Simulation summary

| crystal | space group | system | method | remark | result | experiment |
|---|---|---|---|---|---|---|
| trigonal SrCdSnH₂ | P3m1 | - | DFT (PBEsol) | - | lowest zone-center optical phonon frequency (negative if imaginary) 90.46 cm^-1 | - |
| cubic ordered Si₀.₅Sn₀.₅ | F-43m | (110) slab, d_slab = 12.7 Å, hydrogen termination | LAK | - | ionization potential (IP) 4.71 eV | - |
| Zn2SSe | P-4m2 | neutral S vacancy, 32-atom cell | DFT (PBE) | - | average outward relaxation of the first-neighbor shell around the defect -0.039 Å; maximum displacement of a host atom from its unrelaxed position 0.652 Å | - |
| CdZn4O5 | Cm | neutral O vacancy (site 4 of 5), 30-atom cell, from the pure elements | DFT (PBEsol) | - | defect formation energy 3.91 eV | - |
| cubic ordered Sn₀.₁₂₅Si₀.₈₇₅ | P-43m | - | DFT (PBEsol) | - | E_f 0.09 eV/atom | - |
| AlP | Imm2 | neutral P vacancy, under -1% of biaxial strain in the (110) plane, 32-atom cell, Al-rich | DFT (PBEsol) | - | defect formation energy 2.95 eV | - |
| fcc Al | - | - | DFT (PBEsol) | - | unit-cell parameter a 4.013 Å; crystallographic density D_x 2.774 g/cm^3; avg. NN distance r_NN 2.837 Å; minimum interatomic distance 2.837 Å | a = 4.05 Å (fcc, 298 K, X-ray diffraction), density = 2.7 g/cm³ (cast) |
| trigonal MnFeTe₂ | P-3m1 | - | MACE-MPA-0 (machine-learned potential) | without LO-TO splitting | maximum zone-center phonon frequency (no LO-TO splitting) 159 cm^-1 | - |
| orthorhombic ordered TiGa₀.₅Al₀.₅ | Pmmm | (110) slab, slab thickness = 9.2 Å | r2SCAN meta-GGA | - | vacuum work function 4.38 eV | - |
| WMoGeSi3 | Amm2 | (010) surface, 6.8 Å film | SCAN | - | vacuum work function 4.36 eV | - |
| orthorhombic OsSnS | Pmn2₁ | (100) slab, slab thickness = 7.6 Å | DFT (PBEsol) | - | surface energy per unit area 1.54 J m⁻² | - |
| triclinic HfZrW₂N₄O₄ | P1 | - | DFT (PBEsol) | - | mean interatomic distance between zirconium and its 7 nearest neighbouring atoms 2.164 Å | - |
| orthorhombic Fe₆Co₅Ni | Cmmm | - | r2SCAN meta-GGA | - | volume 11.4 Å^3/atom | - |
| orthorhombic Sn₃Si₃C₂Ge₄ | Pmm2 | substitutional arsenic impurity at the germanium site (site 4 of 4), As doping level: 12.5% | r2SCAN meta-GGA | - | unit-cell parameter a 3.848 Å; unit-cell parameter b 3.868 Å; lattice parameter c 16.23 Å; average bond length at the dopant site (4 nearest neighbors) 2.521 Å; per-atom volume change ΔV/V_0 0.444 % | - |
| trigonal Ag₂CeAs₂ | P-3m1 | (11-20) slab, slab thickness = 8.7 Å | DFT (PBE) | - | avg. NN distance r_NN 2.698 Å; vertical distance between the film's topmost and bottommost nuclei 6.675 Å; minimum interatomic distance 2.616 Å | - |
| Zn6SeS2Te3 | P31m | - | DFT (PBE) | - | bulk modulus 51 GPa | - |
| orthorhombic CsI₃ | Pnma | (001) slab, slab thickness = 10.1 Å | r²SCAN+rVV10 | doubtful: it includes the strain energy of another functional's geometry | surface energy per unit area 0.17 J m⁻² | - |
| tetragonal SrSi₂ | I4₁/amd | - | DFT-LDA | - | density of states N(E) averaged over approximately E_F ± 0.4 eV 0.284 states/eV per atom | - |
| YSc2N3 | Immm | - | DFT (PBE) | without LO-TO splitting | maximum zone-center phonon frequency (no LO-TO splitting) 534 cm^-1 | - |
| orthorhombic PdNiSi₂ | Pmm2 | (110) slab, slab thickness = 4.6 Å | DFT (PBEsol) | - | vacuum work function 4.92 eV | - |
| Ag4HfS4 | I-42m | P substituting for S, 1 in 16 | DFT (PBE) | - | unit-cell parameter a 6.108 Å; lattice parameter c 11.40 Å; average bond length at the dopant site (5 nearest neighbors) 2.480 Å; per-atom volume change ΔV/V_0 -0.077 % | - |
| rhombohedral GeBi₂Te₄ | R-3m | - | r²SCAN+rVV10 | - | unit-cell parameter a 4.334 Å; lattice parameter c 42.08 Å | a = 4.318, c = 41.259 Å (trigonal, XRD) |
| tetragonal Ti₃Pd₅ | P4/mmm | (110) slab, slab thickness = 7.0 Å | r2SCAN meta-GGA | - | density of states N(E) averaged over approximately E_F ± 0.2 eV 0.788 states/eV per atom | - |
| rhombohedral Au₂In₃Sn | R3m | substitutional bismuth impurity at the tin site, substituted fraction x = 1/4 | r2SCAN meta-GGA | - | substitutional energy 0.36 eV | - |
| trigonal MgCdSSe | P3m1 | (11-20) slab, slab thickness = 4.2 Å | MACE-MPA-0 (machine-learned potential) | - | surface energy per unit area 0.30 J m⁻² | - |
| orthorhombic SbSeBr | Pnma | neutral antimony vacancy, calculated in a cell of 24 atoms | PBE+D3(BJ) | - | calculated max. energy gap near E_F 0.421 eV; calculated E_LUMO − E_HOMO 0.000 eV | undoped SbSeBr (SbSI type, Pnma): band gap = 1.84 eV |
| Cs | - | (110) thin film, ≈8 Å thick, Cs → Ba substitution at the outermost Cs sites | PBE+SOC | - | calculated VBM–CBM gap 0.00 eV | - |
| Sb₂STe₂ | - | neutral antimony vacancy (6-fold site) in a sheet, calculated in a cell of 35 atoms | DFT (PBEsol) | - | z_max − z_min of the atomic positions 7.235 Å; average outward relaxation of the first-neighbor shell around the defect -0.309 Å; maximum displacement of a host atom from its unrelaxed position 0.518 Å | - |
| BaSn3 | P63/mmc | neutral Ba vacancy, 24-atom cell | DFT (PBEsol) | - | density of states N(E) averaged over approximately E_F ± 0.4 eV 0.492 states/eV per atom | - |
| B27 TiSi | - | substitutional germanium impurity at the silicon site, Ge doping level: 12.5% | DFT (PBEsol) | - | density of states N(E) averaged over approximately E_F ± 0.4 eV 0.403 states/eV per atom | - |
| La2FeAlO6 | R-3 | neutral Fe vacancy, 40-atom cell | DFT (PBEsol) | - | average outward relaxation of the first-neighbor shell around the defect 0.117 Å; maximum displacement of a host atom from its unrelaxed position 0.253 Å | - |
| BiSbTe3 | R3m | sheet, 1 layer | PBE+D3(BJ) | doubtful | electron affinity (EA) 4.28 eV | - |